{"formula": "cubic tantalum metal", "sg": "#229", "case": "Ir in solid solution", "xc": "DFT-r2SCAN", "remark": "this method missed its lab check on differences between solutes", "equilibrium activation enthalpy of vacancy-assisted diffusion, with its most stable site as the zero of energy [eV]": 5.02}
{"formula": "Ti", "sg": "P63/mmc", "case": "dissolved Bi", "xc": "RPBE on r²SCAN geometries", "remark": "the same calculation in r2SCAN missed its lab check on differences between solutes", "equilibrium activation enthalpy of vacancy-assisted diffusion, with its most stable site as the zero of energy [eV]": 2.37}
{"formula": "hexagonal osmium", "sg": "#194", "case": "Ni in solid solution", "xc": "optB86b-vdW on r²SCAN geometries", "remark": "the same calculation in r2SCAN missed its lab check on differences between solutes", "equilibrium activation enthalpy of vacancy-assisted diffusion, with its most stable site as the zero of energy [eV]": 5.80}
{"formula": "hexagonal rhenium", "sg": "#194", "case": "Zn in solid solution", "xc": "RPBE on r²SCAN geometries", "remark": "the same calculation in r2SCAN missed its lab check on differences between solutes", "equilibrium activation enthalpy of vacancy-assisted diffusion, with its most stable site as the zero of energy [eV]": 4.65}